NbW4Mo(010) [No. 38], 9.5 Å thick film by HSE (remark: doubtful: the cells may differ in a second way, such as a distortion that only some of them made, so their differences needn't come from the stated change) → E_vac − EF 4.26 eV
Mg4ZnGa [P4/mmm], (110) surface, 6.9 Å film by vdW-DF-C09 → E_vac − EF 3.42 eV
YHf4Ru5 [P4/mmm], (101) surface, 12.7 Å film by r²SCAN → E_vac − EF 3.57 eV
RhPd4Ni4, (100) film, about 8 Å thick (on the ordered crystal's own axes), with Pt for the outermost Ni by BEEF-vdW → E_vac − EF 5.37 eV
Zr5AlPb2(101) [No. 140], 7.4 Å thick film by HSEsol → E_vac − EF 3.56 eV
Pd8AuIn2 [C2/m], (001) surface, 18.1 Å film by r2SCAN-L → E_vac − EF 4.42 eV
Ca3Pt4Ga2(010) [No. 12], 4.2 Å thick film by r²SCAN → E_vac − EF 3.48 eV
NiCuTe(001) [No. 129], 11.5 Å thick film by GGA-PBEsol → E_vac − EF 4.28 eV
Fe3PtNi2 [Cmmm], (100) surface, 3.6 Å film by DFT-LDA → E_vac − EF 4.85 eV
BaAu3Bi3 [P63/m], (0001) surface, 4.8 Å film by GGA-PBEsol → E_vac − EF 2.83 eV
NiAl5, (110) film, about 8 Å thick, with Co for the outermost Al by MS-B86bl (remark: doubtful) → E_vac − EF 4.14 eV
MgSn5Te6(010) [No. 12], 6.6 Å thick film by r²SCAN (remark: doubtful) → E_vac − EF 4.51 eV
Nb3SiN [Cmcm], (110) surface, 6.3 Å film by r2SCAN+rVV10+SOC → E_vac − EF 3.93 eV
Y2Ni3B6(010) [No. 65], 12.9 Å thick film by MS-PBEl → E_vac − EF 3.04 eV
BaAu4As2(100) [No. 12], 12.0 Å thick film by r2SCAN+SOC → E_vac − EF 3.98 eV
IrPTe(010) [No. 31], 9.8 Å thick film by DFT-LDA → E_vac − EF 4.80 eV